DFT results

At the r2SCAN meta-GGA level, Ba4 Ru1 Zn1 in R-3m shows a formation energy per atom of 0.14 eV/atom.

At the r2SCAN meta-GGA level, Hf12Re5Os4Ag5 in P4/m shows a formation energy per atom of -0.41 eV/atom.